Computed values

[PET-OMat-S (machine-learned potential)] rhombohedral ClIn2P (space group R-3m): lowest zone-center optical phonon frequency (negative if imaginary) = -132.3 cm-1
[GGA-PBEsol] LiAg2Cd (space group Fm-3m): lowest zone-center optical phonon frequency (negative if imaginary) = 94.87 cm-1
[GGA-PBE] monoclinic O3SnZn (space group P2/c), (001) in-plane biaxial strain of -2%: lowest zone-center optical phonon frequency (negative if imaginary) = 52.06 cm-1
[SevenNet-0 (machine-learned potential)] rhombohedral Bi2FeO6Sn (space group R3): lowest zone-center optical phonon frequency (negative if imaginary) = 75.13 cm-1